Compound & System & Theory & Remark & Result \\
\hline
the aqueous cleavage of the Si-N bond of Si(NH2)2(OH)-NHSiH3 (a cluster model of silicon nitride) by acid hydrolysis with H3O⁺ & 6 further explicit waters, etchant at 1 mol/L, associative path & PBE0-D3(BJ)/SMD//B3LYP-D4 & this method missed its lab check & Gibbs energy of the reactant complex relative to the separated reactants (25 °C) -24.7 kJ/mol; Gibbs energy of the first transition state relative to the separated reactants (Si-O forms, 25 °C) 2.0 kJ/mol; Gibbs energy of the first intermediate relative to the separated reactants (adduct, 25 °C) -22.3 kJ/mol; Gibbs energy of the second transition state relative to the separated reactants (2 H transfers, 25 °C) -16.1 kJ/mol; Gibbs energy of the second intermediate relative to the separated reactants (adduct, 25 °C) -21.4 kJ/mol; Gibbs energy of the third intermediate relative to the separated reactants (adduct, 25 °C) -70.4 kJ/mol \\
amorphous Al$_2$O$_3$ with no adsorbates or capping groups & etch step *AlBr + HBr(g) → *AlBr-Br + H (on 1 Br) (HBr splitting its H-Br bond; once the site has reacted with 1 HBr), initial Al coordination: O at 1.71, O at 1.79, O at 1.82, Br at 2.27 Å, lateral cell area 1.11 nm² & r²SCAN+rVV10 & one patch of a glass that a learned potential made & Al-Br distance at the transition state (a bond that the reaction forms) 2.82 Å; Br-H distance at the transition state (a bond that the reaction breaks) 1.53 Å \\